Calculated properties

Pd3InAs3 [P21] was studied in r2SCAN+rVV10, where its net spin moment equals 0.00 Bohr magnetons per atom.
Na4Zr2Ge3O12 [R-3c] was studied in HSE, where its calculated minimum direct band gap equals 5.60 eV, its crystallographic density D_x equals 3.90 g/cm³ and its E_compound − E_competing phases equals 9 meV atom⁻¹.
Within r²SCAN, BaSrGa2Se5 [P63/m] is found to have a mean atomic volume of 30.1 Å³ per atom.
ZnGaAsPo [R3m, no. 160] was studied in r²SCAN, where its mean atomic volume equals 26.9 Å³ per atom.
Within r²SCAN, Ba2CuInS4 [C2, no. 5] is found to have a crystallographic density D_x of 4.64 g/cm³, an E_compound − E_competing phases of 112 meV atom⁻¹ and an E_coh per atom of 4.22 eV atom⁻¹.
Within r²SCAN, Ba3IrO6 [I4/m, no. 87] is found to have a mean atomic volume of 16.5 Å³ per atom.
W3Mn2B4 [Imm2] was studied in r²SCAN, where its formation energy from the elements equals -0.35 eV atom⁻¹.
SrZnS2 [Pmn21] was studied in r²SCAN, where its crystallographic density D_x equals 3.79 g/cm³ and its E_coh per atom equals 3.95 eV atom⁻¹.